First-principles data

| Compound | Functional | Remark | Result |
|---|---|---|---|
| Te-site Hf in free-standing 2H-MoTe<sub>2</sub> single layer | rev-vdW-DF2 | a lower bound, as the guest's own compounds aren't counted; not checked against measurements | Mo-rich formation energy for charge state q = 0, with hafnium supplied from its hcp metal 1.71 eV; Te-rich formation energy for charge state q = 0, with hafnium supplied from its hcp metal 1.97 eV |
| rhenium atom replacing hafnium in a free-standing 1T-HfSe<sub>2</sub> monolayer | rev-vdW-DF2 | not checked against measurements | formation energy when neutral (from hcp Re and hcp Hf) 4.49 eV |
| O adatom on a freestanding 2H-MoS<sub>2</sub> monolayer | r²SCAN+rVV10 | not checked against measurements | formation energy for charge state q = 0, with O<sub>2</sub> gas as the source -0.57 eV |
| Ta-doped 2H-WS<sub>2</sub> monolayer (free-standing) with Ta replacing W and a neighbouring adsorbed H atom | HSE | the same atoms are lower as another defect; not checked against measurements | formation energy when neutral (from bcc Ta, H2 gas and bcc W) -0.31 eV |
| C on S's site in free-standing monolayer WSSe (Janus 2H) | r²SCAN+rVV10 | not checked against measurements | formation energy when neutral (from graphite and α-S) 3.77 eV |
| Te-site C in free-standing 2H-WTe<sub>2</sub> single layer | HSE | a lower bound, as the guest's own compounds aren't counted; not checked against measurements | neutral-defect formation energy (tungsten-rich, C from graphite) 2.21 eV; neutral-defect formation energy (tellurium-rich, C from graphite) 2.40 eV |
| carbon atom replacing sulfur in a free-standing 1T-SnS<sub>2</sub> monolayer | HSE | a lower bound, as the guest's own compounds aren't counted; not checked against measurements | neutral-defect formation energy (tin-rich, C from graphite) 4.32 eV; neutral-defect formation energy (sulfur-rich, C from graphite) 5.00 eV |
| K_ad on free-standing ML InSe | rev-vdW-DF2 | depends on the cell's size; not checked against measurements | neutral-state formation energy with body-centred cubic potassium as the reference phase -1.28 eV |
| vacancy of As beside a vacancy of As in free-standing monolayer arsenene (buckled honeycomb) | r²SCAN+rVV10 | depends on the cell's size; not checked against measurements | neutral-state formation energy with the As chemical potential set to elemental solid As 2.35 eV; formation energy when neutral (with As from the monolayer itself) 2.54 eV |
| an adatom of Hf on free-standing monolayer 1T-PtSe2 | rev-vdW-DF2 | the same atoms are lower as another defect; not checked against measurements | neutral formation energy referenced to hcp Hf -0.05 eV |
| In on Sn's site in free-standing monolayer 1T-SnSe2 | HSE | a lower bound, as the guest's own compounds aren't counted; not checked against measurements | E<sub>form</sub> (neutral, Sn-rich, solid In reservoir) 0.64 eV; E<sub>form</sub> (neutral, Se-rich, solid In reservoir) -0.57 eV |
| titanium interstitial embedded in the layer of an unsupported 2H-WSe<sub>2</sub> monolayer | rev-vdW-DF2 | the same atoms are lower as another defect; not checked against measurements | neutral formation energy referenced to hcp Ti 3.20 eV |
| free-standing phosphorene monolayer with F at one P site | r²SCAN+rVV10 | not checked against measurements | formation energy when neutral (from F2 gas and black P) -1.66 eV; formation energy when neutral (with P from the monolayer itself and the rest from the elements) -1.57 eV |
| phosphorus atom replacing selenium in a free-standing GaSe monolayer | rev-vdW-DF2 | not checked against measurements | formation energy when neutral (from black P and solid Se) 1.63 eV |
| Cl_ads on free-standing monolayer penta-PdSe<sub>2</sub> | HSE | a hybrid suits the metal reservoir poorly; not checked against measurements | formation energy for charge state q = 0, with Cl<sub>2</sub> gas as the source 0.21 eV |
| antimony atom replacing gallium in a free-standing GaTe monolayer | r²SCAN+rVV10 | a lower bound, as the guest's own compounds aren't counted; not checked against measurements | E<sub>form</sub> (neutral, Ga-rich, solid Sb reservoir) 1.99 eV; E<sub>form</sub> (neutral, Te-rich, solid Sb reservoir) 1.27 eV |
| Mg on Ga's site in free-standing monolayer GaS | HSE | a lower bound, as the guest's own compounds aren't counted; not checked against measurements | Ga-rich formation energy for charge state q = 0, with magnesium supplied from its hcp metal 0.22 eV; S-rich formation energy for charge state q = 0, with magnesium supplied from its hcp metal -1.33 eV |
| In-doped puckered GeS monolayer, In on the Ge sublattice, free-standing | r²SCAN+rVV10 | a lower bound, as the guest's own compounds aren't counted; not checked against measurements | E<sub>form</sub> (neutral, Ge-rich, solid In reservoir) 0.07 eV; E<sub>form</sub> (neutral, S-rich, solid In reservoir) -0.26 eV |
| chromium atom replacing zirconium in a free-standing 1T-ZrSe<sub>2</sub> monolayer | rev-vdW-DF2 | depends on the cell's size; not checked against measurements | formation energy when neutral (from bcc Cr and hcp Zr) 3.10 eV |
| Hf interstitial within a freestanding 1T-HfS<sub>2</sub> monolayer | HSE | depends on the cell's size; the same atoms are lower as another defect; not checked against measurements | neutral formation energy referenced to hcp Hf 2.14 eV; ΔE<sub>f</sub>, neutral charge state, Hf-rich conditions 2.14 eV; ΔE<sub>f</sub>, neutral charge state, S-rich conditions 7.45 eV |
| Mo-site Hf in free-standing 2H-MoSe<sub>2</sub> single layer | rev-vdW-DF2 | a lower bound, as the guest's own compounds aren't counted; not checked against measurements | Mo-rich formation energy for charge state q = 0, with hafnium supplied from its hcp metal -0.33 eV; Se-rich formation energy for charge state q = 0, with hafnium supplied from its hcp metal -2.17 eV |
| h-BN (monolayer, free-standing), defect: C_B | rev-vdW-DF2 | not checked against measurements | formation energy when neutral (from graphite and α-B) 4.31 eV |
| O interstitial embedded within the layer of free-standing monolayer BiOCl | rev-vdW-DF2 | the same atoms are lower as another defect; not checked against measurements | formation energy for charge state q = 0, with O<sub>2</sub> gas as the source 1.99 eV |
| in-plane V_S–V_S divacancy in free-standing monolayer 1T-ZrS<sub>2</sub> | r²SCAN+rVV10 | depends on the cell's size; not checked against measurements | E<sub>f</sub> (q = 0) vs. α-S 6.77 eV; ΔE<sub>f</sub>, neutral charge state, Zr-rich conditions 1.58 eV; ΔE<sub>f</sub>, neutral charge state, S-rich conditions 6.77 eV |
| Bi adatom on freestanding monolayer 1T-PtS<sub>2</sub> | rev-vdW-DF2 | depends on the cell's size; not checked against measurements | neutral-state formation energy with the Bi chemical potential set to elemental solid Bi 1.61 eV |